1. C-decorated (11-24) grain boundary of Ru (interstitial site no. 3): LDA (SIESTA, on a learned potential's structure, single-ζ) specific resistance 0.62 fΩ m²
2. Σ5 (210) coincidence site lattice (CSL) boundary in Cu: LDA (CP2K, unrelaxed, basis: double-ζ polarised, grid ry: 600, mesh ang: 28, reach ang: 12, transmission mesh ang: 130) specific resistance 0.139 fΩ m²